First-principles data

Formula	Space group	System	Theory	Cell volume per atom [Å³/atom]
Nb2W3Mo4	No. 164	(0001) biaxial strain, ε = +1%	PET-MAD-S 1.6 (machine-learned potential)	16